Crystal & System & Method & Remark & Result \\
\hline
Y$_{2}$O$_{3}$(111) (bixbyite, Ia-3, fluorinated surface, 3.1 F/nm²) & ligand transfer F* + TiCl4 → Cl* + TiFCl3, which hands Cl to a top Y atom (originally bonded to 3 O and 3 F), cell area 1.94 nm² & HSE06-D3(BJ)//r2SCAN+rVV10 & r2SCAN+rVV10 missed its lab check on barriers; the ligand ends on another atom; the products lie above the transition state; the reagent may bind far more strongly at the surface's O; the saddle covers only part of the step & overall barrier including desorption (largest rise from any state to a later one) 2.17 eV \\
ZrF$_{4}$(100) in the β phase & ligand transfer F* + AlCl(CH3)2 → CH3* + AlFCl(CH3), which hands CH3 to a top Zr atom (originally bonded to 6 F; already with 1 CH3 in place of as many F), cell area 1.54 nm² & ωB97M-V//r2SCAN+rVV10 & r2SCAN+rVV10 missed its lab check on barriers; a barrierless path may exist; a higher saddle may lie on the way; a lower path may exist; the barrier may be largely the molecule's release from another site; the product has a lower form & overall barrier including desorption (largest rise from any state to a later one) 2.64 eV \\
hydroxylated monoclinic HfO2(001), with 7.6 bridging OH per nm² & reaction O-H* + MgCp2 → O-Mg(C5H5)* + CpH (first ligand exchange), 1.06 nm² cell & rev-vdW-DF2//r2SCAN+rVV10 & r2SCAN+rVV10 missed its lab check on barriers; a higher saddle may lie on the way; the path ends above the lowest product, and the step's own rise may be far lower & overall energy barrier including desorption (largest rise from any state to a later one) 0.42 eV \\
LiF(100) & ligand transfer F* + SiHCl(CH3)2 → H* + SiFCl(CH3)2, which hands H to a top Li atom (originally bonded to 5 F), 1.18 nm² cell & ωB97M-V//r2SCAN+rVV10 & r2SCAN+rVV10 missed its lab check on barriers; a lower path may exist; a surface atom is also pulled from its site; the product has a lower form; the saddle may be that of another motion & overall barrier including desorption (largest rise from any state to a later one) 3.45 eV \\
fluorinated (10$\bar{1}$0) facet of wurtzite-phase ZnO carrying 11.9 F per square nanometre & ligand transfer F* + In(CH3)3 → CH3* + InF(CH3)2, which hands CH3 to a top Zn atom (originally bonded to 4 F and 1 O), cell area 1.34 nm² & rev-vdW-DF2//r2SCAN+rVV10 & r2SCAN+rVV10 missed its lab check on barriers; a higher saddle may lie on the way; a more strongly bound state lies off this path; the barrier may be largely the molecule's release from another site; the surface is metastable, as it has a lower form & overall barrier including desorption (largest rise from any state to a later one) 1.37 eV \\
inward diffusion of C at the Si-terminated ZrSi2(021) surface & axes c < a < b, 1.6 C atoms/nm², from its most stable site up to 2.58 Å deep to that 2.58 to 5.16 Å deep & BEEF-vdW on rescaled rev-vdW-DF2 geometries & not checked against measurements; a host atom moved far off its site & overall ΔE‡ (no ZPE correction) 2.30 eV \\
outward B diffusion step at the TiSi(210) surface terminated by Si and Ti & axes b < c < a, 1.0 B atoms/nm², from its most stable site up to 2.15 Å deep to that on the surface & RPBE on rescaled rev-vdW-DF2 geometries & not checked against measurements; run without spin, though it may be magnetic; a host atom moved far off its site; the saddle leads to a state with a displaced host atom & overall ΔE‡ (no ZPE correction) 1.98 eV \\
4H-SiC(0001) with 1 ML OH (one per top Si atom) & reaction O-H* + SiH3(NiPr2) → O-SiH3* + HNiPr2 (first ligand exchange), surface supercell of 0.98 nm² & rev-vdW-DF2//r2SCAN+rVV10 & r2SCAN+rVV10 missed its lab check on barriers; a higher saddle may lie on the way; a lower path may exist; includes a rearrangement after desorption; on the hexagonally stacked one of this polytype's two terraces & overall energy barrier including desorption (largest rise from any state to a later one) 0.59 eV \\